Calculated properties

## cubic Rb3ScCl6 (space group Fm-3m), holes in the valence band
HSE06 + SOC results
Seebeck coefficient (1e+18 cm⁻³ doping, 300 K): 750 uV/K
Seebeck coefficient (1e+19 cm⁻³ doping, 300 K): 551 uV/K
Seebeck coefficient (1e+20 cm⁻³ doping, 300 K): 354 uV/K
Seebeck coefficient (1e+21 cm⁻³ doping, 300 K): 157 uV/K

## huntite-type DyAl3(BO3)4, holes in the valence band
r2SCAN + SOC results
remark: The holes are so heavy that they may hop rather than move in bands, which the calculation assumes
Seebeck coefficient (1e+18 cm⁻³ doping, 300 K): 805 uV/K
Seebeck coefficient (1e+19 cm⁻³ doping, 300 K): 606 uV/K
Seebeck coefficient (1e+20 cm⁻³ doping, 300 K): 408 uV/K
Seebeck coefficient (1e+21 cm⁻³ doping, 300 K): 206 uV/K

## triclinic TeO2 (space group P-1), n-type conduction
HSE06 + SOC results
Seebeck coefficient (1e+18 cm⁻³ doping, 300 K): -604 uV/K
Seebeck coefficient (1e+19 cm⁻³ doping, 300 K): -408 uV/K
Seebeck coefficient (1e+20 cm⁻³ doping, 300 K): -228 uV/K
Seebeck coefficient (1e+21 cm⁻³ doping, 300 K): -83 uV/K

## BaB2S4 (space group Cc), electrons
r2SCAN + SOC results
Seebeck coefficient (1e+18 cm⁻³ doping, 300 K): -581 uV/K
Seebeck coefficient (1e+19 cm⁻³ doping, 300 K): -384 uV/K
Seebeck coefficient (1e+20 cm⁻³ doping, 300 K): -191 uV/K
Seebeck coefficient (1e+21 cm⁻³ doping, 300 K): -39 uV/K

## stannite Cu2HgSnSe4 (space group I-42m), holes
r2SCAN + SOC results
remark: The undoped crystal's own electrons and holes change the coefficient by 10 μV/K or more up to 10¹⁹ per cm³ at 300 K, up to 10²⁰ at 600 K and up to 10²⁰ at 900 K, and the second set's often at heavier doping and lower temperature too. Those values, of which some even have their sign reversed, hang on the gap, and on giving electrons and holes the same relaxation time. r2SCAN can close a real gap
Seebeck coefficient (1e+18 cm⁻³ doping, 300 K): -50 uV/K
Seebeck coefficient (1e+19 cm⁻³ doping, 300 K): 69 uV/K
Seebeck coefficient (1e+20 cm⁻³ doping, 300 K): 157 uV/K
Seebeck coefficient (1e+21 cm⁻³ doping, 300 K): 60 uV/K

## monoclinic Tc2P3 (space group C2/m), n-type conduction
HSE06 + SOC results
Seebeck coefficient (1e+18 cm⁻³ doping, 300 K): 2 uV/K
Seebeck coefficient (1e+19 cm⁻³ doping, 300 K): 2 uV/K
Seebeck coefficient (1e+20 cm⁻³ doping, 300 K): 2 uV/K
Seebeck coefficient (1e+21 cm⁻³ doping, 300 K): 3 uV/K

## tetragonal Mg2Rh5GeB2 (space group P4/mbm), holes in the valence band
r2SCAN + SOC results
remark: The undoped crystal's own electrons and holes change the coefficient by 10 μV/K or more up to 10²⁰ per cm³ at 300 K, up to 10²⁰ at 600 K and up to 10²¹ at 900 K, and the second set's often at heavier doping and lower temperature too. Those values hang on the overlap, and on giving electrons and holes the same relaxation time. r2SCAN can close a real gap
Seebeck coefficient (1e+18 cm⁻³ doping, 300 K): 22 uV/K
Seebeck coefficient (1e+19 cm⁻³ doping, 300 K): 22 uV/K
Seebeck coefficient (1e+20 cm⁻³ doping, 300 K): 22 uV/K
Seebeck coefficient (1e+21 cm⁻³ doping, 300 K): 16 uV/K

## BaMgSiS4 (space group P21/m), electrons
HSE06 + SOC results
Seebeck coefficient (1e+18 cm⁻³ doping, 300 K): -602 uV/K
Seebeck coefficient (1e+19 cm⁻³ doping, 300 K): -405 uV/K
Seebeck coefficient (1e+20 cm⁻³ doping, 300 K): -221 uV/K
Seebeck coefficient (1e+21 cm⁻³ doping, 300 K): -79 uV/K